Calculated properties

As₅P, nanosheet, in-plane strain: +1.5%, biaxial by MACE-MPA-0 (machine-learned potential) => lowest zone-centre optic mode frequency (negative when imaginary) 23.43 cm⁻¹
tetragonal RhPt₅Cu₄ [P4/mmm, No. 123] by PET-OMat-S (machine-learned potential) => lowest zone-centre optic mode frequency (negative when imaginary) 37.64 cm⁻¹
monoclinic FeNi₂S₄ [C2/m, No. 12] by SevenNet-l3i5 (machine-learned potential) => lowest zone-centre optic mode frequency (negative when imaginary) 85.27 cm⁻¹
hexagonal SrCuBi [P6̄m2, No. 187] by HSE06 hybrid DFT => lowest zone-centre optic mode frequency (negative when imaginary) 71.79 cm⁻¹